formula  system  theory  remark  result
intermediate in the aqueous cleavage of the Ge-O bond of Ge(OH)3-OSiH3 (a cluster model of SiGe's oxide) by HF2⁻  4 further explicit waters, etchant at 1 mol/L, associative path; at this point: adduct  B3LYP-D4/C-PCM  -  Ge(central)–O(leaving) bond length 1.879 Å; new-bond length d(Ge–F) 1.902 Å; angle θ between the newly formed bond and the bond to the leaving group (LG) 178 degrees
an O vacancy near the interface of orthorhombic Hf0.5Zr0.5O2(100) on amorphous Al2O3  1.3 Å into the amorphous Al2O3 from interface 1, at a site bonded to 3 Al  HISS  one site in one model; includes a wider rearrangement of the stack; not converged with the cell's size; a lower structure may be missing; the same calculation in HSE06 missed its lab check  trap level E_t(+2/0) referenced to E_V of orthorhombic Hf₀.₅Zr₀.₅O₂ 4.60 eV